Computed values

We ran r2SCAN+rVV10 on centrosymmetric orthorhombic (Pbcn) HfO2 with In dopants on 6.25% and Ta dopants on 6.25% of the metal sites (stress-free, Hf28In2Ta2O64 SQS supercell, one configuration) and found that its average AIM (Bader) charge of In is 2.04 e, its average AIM (Bader) charge of Hf is 2.74 e, its average AIM (Bader) charge of Ta is 3.05 e and its average AIM (Bader) charge of O is -1.36 e. When non-polar orthorhombic (Pbcn) HfO2 with In on 6.25% of the cation sites and compensating vacancies on 1.56% of the O sites (stress-free, one quasi-random Hf30In2O63 cell) is calculated with r2SCAN+rVV10, the average AIM (Bader) charge of In is 1.99 e, the average AIM (Bader) charge of Hf is 2.73 e and the average AIM (Bader) charge of O is -1.36 e.